formula & space group & case & method & remark & result \\
\hline
aqueous reaction with reactants HF and Si(OH)$_{2}$(OSiH$_{3}$)(CH$_{2}$NH$_{2}$) and products SiF(OH)$_{2}$(CH$_{2}$NH$_{2}$) and SiH$_{3}$(OH) & - & in pure water, 1 M undissociated molecules, continuum solvation only & ωB97M-V/SMD//B3LYP-D4 & checked against only a few measurements; the continuum hydrates HF too weakly & Gibbs energy of reaction at 25 °C -39.9 kJ/mol; electronic energy of reaction -32.8 kJ/mol \\
bare (100) face of TiN & - & C atom (bonded to H, N and 2 C; one of 2 alike) of intact adsorbed SiH3(NiPr2), θ = 0.86 nm⁻² & r2SCAN on r2SCAN+rVV10 geometries & - & Bader charge of C (ground state) 0.40 e; range of the initial-state C 1s shifts over the like atoms (highest less lowest) 0.21 eV \\
a-InGaZnO (In:Ga:Zn = 3:1:2) & - & O atom (bonded to 3 In and 1 Zn; 3.33 Å from the defect) at an O vacancy holding one H (charge +1; as H on metal; the missing O was bonded to 3 In and 1 Zn; nearest metals Zn at 1.8 Å, In at 2.1 Å, In at 2.5 Å, In at 2.6 Å and Zn at 3.6 Å) & r²SCAN & such values missed their lab check; a learned potential made the glass; the sign means little, as η is near 1 & quadrupole coupling C_Q of ¹⁷O 1.43 MHz; field-gradient asymmetry η 0.92 \\
a-SiCN:H (39 at.% H, Si$_{36}$N$_{22}$C$_{28}$H$_{54}$) & - & one CH4 molecule, saddle-point configuration at the limiting constriction of one cell, centered 1.97 Å from the nearest atom of the unperturbed glass matrix, minimum contact distance 1.70 Å (H to H) & r2SCAN+rVV10 & the glass is a bond-switching model & harmonic wavenumber of the guest with the glass held still (13th highest mode) 280 cm-1; harmonic wavenumber of the guest with the glass held still (14th highest mode) 230 cm-1 \\
2×1-reconstructed Si(001), otherwise H-terminated & - & reaction Si3H8(g) → Si2H5* + SiH3* (dissociative adsorption) at the two atoms of one dimer (bare Si and bare Si), slab model with a 2.36 nm² lateral cell & transition-state theory on HSE06-D3(BJ)//r2SCAN+rVV10 & r2SCAN+rVV10 missed its lab check on barriers; a lower path may exist & log10 of the rate of crossing the barrier in s⁻¹ (from the gas at 1 Torr, per free site, 400 °C) 1.7; log10 of the rate of crossing the barrier in s⁻¹ (from the gas at 1 Torr, per free site, 600 °C) 1.5; log10 of the rate of crossing the barrier in s⁻¹ (from the gas at 1 Torr, per free site, 800 °C) 1.5; log10 of the rate of crossing the barrier in s⁻¹ (from the gas at 1 Torr, per free site, 1000 °C) 1.4; log10 of the rate constant of crossing the barrier in s⁻¹ (from the adsorbed state, 400 °C) 8.0; log10 of the rate constant of crossing the barrier in s⁻¹ (from the adsorbed state, 600 °C) 9.2 \\
Ti substituting for W adjacent to V_S in free-standing monolayer 2H-WS$_{2}$ & - & - & dielectric-dependent range-separated hybrid r2SCAN & such values missed their lab check & transition level above valence band (0/-1) 1.16 eV; transition level below conduction band (0/-1) 1.77 eV; transition level relative to the vacuum level (0/-1) -5.27 eV; transition level above valence band (-1/-2) 2.25 eV; transition level below conduction band (-1/-2) 0.68 eV; transition level relative to the vacuum level (-1/-2) -4.18 eV \\
hcp Ru asymmetric 64° GB (8 -9 1 12)/(3 2 -5 -18) with interstitial O & - & site 3 of 159, sorted from most to least stable with an ML potential, 0.8 solute atoms nm⁻² & GGA-PBEsol & not checked against measurements & segregation energy from its most stable site in bulk Ru (negative if bound) -2.52 eV \\
α-quartz SiO2 & P3221 & Ga on Si's site next to P on Si's site, charge 0, atom: O with 1 P at 1.49 Å and 1 Ga at 1.90 Å, 1.5 Å from the defect & PBEsol ΔSCF on r2SCAN geometries & such values missed their lab check & core-level O 1s binding-energy shift (relative to the perfect crystal) 0.28 eV \\
gas-phase reaction Sn(OEt)4 + H2O → Sn(OH)(OEt)3 + EtOH & - & - & ωB97M(2)//PBE0-D3(BJ) & not checked against measurements & reaction enthalpy at 298 K 6.2 kJ/mol \\
Ge (Fd-3m) with Ga on 0.463% of the Ge sites (2.0×10²⁰ cm⁻³) & - & periodic array of neutral dopants, at the undoped r2SCAN lattice, no spin-orbit coupling, conduction band edge taken at L & LAK on r2SCAN geometries & not checked against measurements & Fermi level below the valence band edge (undoped host with as many holes in rigid bands) 0.150 eV; density of states at the Fermi level (undoped host with as many holes in rigid bands) 2.1e+21 per eV per cm³ \\
isolated slab with 5 metal-atom layers built from bulk P21/c ZrO$_{2}$ in the (-111) orientation & - & 44 Å² surface cell, 4 H$_{2}$O added to each of the top and bottom faces & r2SCAN+rVV10 & not checked against measurements; some molecules are loosely bound and turn easily; sensitive to the arrangement of H & magnitude of the difference between its faces' vacuum levels 0.00 eV; change in ionisation energy from the bare film (from the bulk band edge, mean of both faces) -1.60 eV \\
Al-doped ferroelectric orthorhombic HfO$_{2}$ (Pca2_1) with 12.5% of the cations substituted, the dopants clustered on neighboring sites and charge-compensating vacancies on 3.12% of the O sites & - & zero stress, Hf$_{28}$Al$_{4}$O$_{62}$ supercell, single domain, axis 1 ∥ long axis, axis 3 ∥ P (fluorite reference) & DFT-LDA & not checked against measurements & elastic constant C11 336 GPa; elastic constant C22 374 GPa; elastic constant C33 374 GPa; elastic constant C23 129 GPa; elastic constant C13 108 GPa; elastic constant C12 139 GPa \\